Calculated properties

RPBE on rescaled rev-vdW-DF2 geometries predicts that Ge in place of one Pd atom 4.5 Å below the Pd(111) surface (remark: the same calculation in rev-vdW-DF2 missed its lab check on pure metals) has a substitutional energy of Ge at the Pd site (μ_Ge and μ_Pd from the pure solids) of -1.63 eV. r²SCAN with HSE06 band edges + a polaron self-interaction correction predicts that an In_Zr center in ferroelectric orthorhombic O2Zr (remark: a charge may not be stable; this method missed its lab check on levels) has a ZPL of the conduction-band-to-defect transition (initial charge state 0) of 4.69 eV, a relaxation energy for electron capture in charge state 0 of 1.07 eV, a mean phonon energy ħω for electron capture at q = 0 of 53 meV, a HR factor S, lower limit (e⁻ capture, charge state 0) of 20.2, a classical barrier height Eb for radiationless electron capture at defect charge 0 of 3.09 eV and a luminescence band width at room temperature for capture of an electron by the defect with charge 0 of 0.64 eV. scalar-relativistic r²SCAN predicts that a free pair of neutral potassium and zinc atoms (pair potential normalized to the Coulomb repulsion of the bare nuclei, lowest electronic state obtained) (remark: not checked against measurements) has an interatomic screening function at 0.2 Å separation of 0.259, an interatomic screening function at 0.25 Å separation of 0.199, an interatomic screening function at 0.3 Å separation of 0.153, an interatomic screening function at 0.35 Å separation of 0.121, an interatomic screening function at 0.4 Å separation of 0.0981 and an interatomic screening function at 0.45 Å separation of 0.0810. r²SCAN+rVV10 predicts that one H2O molecule in methyl-terminated OSG (SiCOH) with Me/Si ≈ 0.67 (Si27C18O45H54 cell) (at the bottleneck of one simulation cell, centered 2 Å from the nearest atom of the unperturbed glass, shortest guest–host contact H···H 2.08 Å) (remark: the glass is a bond-switching model; a lower path may be missing) has a diffusion jump length λ of 4.7 angstrom, a Δr_max of the glass atoms (initial to final state of the jump) of 0.6 angstrom, an activation energy for that single hop out of the shallower well (coarser computational settings) of 0.32 eV and an Em of that single hop from its lower-energy site (coarser settings) of 0.50 eV. r²SCAN+rVV10 predicts that the band of the wag of OH2 bonded to Hf (mixed with the rock of OH2 bonded to Hf; bend of OH bonded to two Hf; the lower in wavenumber of 2 such; one mode per cell) on hydroxylated m-HfO2(-111) (per nm²: 2.3 terminal OH, 2.3 μ-OH, 2.3 H2O) (1.3 nm² surface cell) (remark: such values missed their lab check in r2SCAN+rVV10) has a harmonic vibrational wavenumber ν̃ of 723 1/cm and a harmonic frequency ω of the deuterated analog (D for H) of 533 1/cm. DFT (PBEsol) predicts that the band of the bend of SiH bonded to three Si (2 modes per cell) at the reacting site after the step NH3(g) → NH2* + H* (at two bonded surface atoms (bare Si and bare Si)) on otherwise H-terminated Si(110) (1.3 nm² surface cell) (remark: not checked against measurements; the product may have lower forms) has an IIR per cell (E ⊥ surface) of 1.1 km/mol. r²SCAN+rVV10//rev-vdW-DF2 predicts that the reaction CHCCHCHC* → CCHCHC* + CH* on W(110) (remark: the same calculation in rev-vdW-DF2 missed its lab check) has an ETS − EIS, with the adsorbed reactant as initial state of 0.94 eV. detailed balance with unit sticking on RPBE//rev-vdW-DF2 gives AlHF2 adsorbed on the Al/Co-terminated CoAl(110) surface (remark: the same calculation in rev-vdW-DF2 missed its lab check on binding energies) a log10 of the desorption rate constant in s⁻¹ at 200 °C of -4.5, a log10 of the desorption rate constant in s⁻¹ at 300 °C of -0.8 and a log10 of the desorption rate constant in s⁻¹ at 400 °C of 1.8.